Q: What does r²SCAN give for an In atom (bonded to 5 O; 3.23 Å from the defect) at an O vacancy (charge +2; the missing O was bonded to 1 In, 1 Ga and 1 Zn; nearest metals Ga at 2.1 Å, In at 2.4 Å, Zn at 2.4 Å, Zn at 2.8 Å and In at 3.2 Å) in reduced-density amorphous InGaZnO4 (ρ = 5.24 g cm⁻³) (remark: not checked against measurements; a learned potential made the glass; without the cell's charged background, about 0.2 eV higher per unit of positive charge; with the core hole its sign may differ)?
A: The initial-state ΔBE(In 1s) vs. the In mean in the defect-free film is 0.01 eV and the initial-state In 1s core-level shift (CLS) from the same atom's binding energy in the pristine structure is 0.04 eV.